Task: estimate the PBEsol result for Ba2Zn2OSe2F2 [#139].
Answer: lowest optical phonon at the zone centre (negative if imaginary) 42.35 cm⁻¹

Q: What does r²SCAN give for CuPbAsO4 [#2] (biaxially strained by +0.75% in the (001) plane) (remark: doubtful: a label or description may not fit the structure that was computed)?
A: The volume is 15 Å³ per atom.

Task: estimate the MACE-MPA-0 (machine-learned potential) result for V2MoCu [P4/nmm].
Answer: shear modulus (Hill average) 52.81 GPa, Young's modulus (Hill average) 145.6 GPa, elastic constant C11 306.4 GPa, elastic constant C12 156.2 GPa, elastic constant C13 142.0 GPa and elastic constant C33 309.8 GPa

Task: estimate the PBEsol result for Hf3ZrO8 [#10].
Answer: volume 13 Å³ per atom

Q: What does LDA give for InGaTe2 [#156] (biaxially strained by +2.4% in the (0001) plane)?
A: The volume is 32 Å³ per atom.

Q: What does PET-MAD-S 1.6 (machine-learned potential) give for SrMgAg2In2 [#164]?
A: The lowest optical phonon at the zone centre (negative if imaginary) is 44.87 cm⁻¹.

Q: What does r²SCAN give for NaCd2AlS4 [#121] (with the lattice vectors of NaMg2AlS4)?
A: The static dielectric constant is 7.

Task: estimate the r²SCAN result for Ba2H3Cl [P-3m1].
Answer: formation energy -1.2 eV per atom